[r2SCAN + T-matrix and Boltzmann transport] 4H-SiC, Al_C center, 4H polytype, hexagonal (h) C site, charge -1, no free-carrier scattering, averaged over directions (remark: this method missed its lab check on dopants that give free carriers; the defect's scattering is probably a little low): lattice thermal conductivity at 300 K (1e17 defects/cm³) = 427 W/(m K), lattice thermal conductivity at 300 K (1e18 defects/cm³) = 417 W/(m K), lattice thermal conductivity at 300 K (1e19 defects/cm³) = 352 W/(m K), lattice thermal conductivity at 300 K (1e20 defects/cm³) = 208 W/(m K)
[HSE06 (partly with r2SCAN force constants) + T-matrix and Boltzmann transport] ZnInGaO4 [R3m], Na on In's site, ordered model, charge -2, no free-carrier scattering, 1e20 defects/cm³, averaged over directions (remark: the same calculation in r2SCAN missed its lab check on dopants that give free carriers; the defect's scattering is probably a little low; the change in the bonds probably reaches beyond the atoms calculated; the real, disordered material conducts heat much less well): lattice thermal conductivity at 300 K (with only the defect's force-constant change) = 20.1 W/(m K)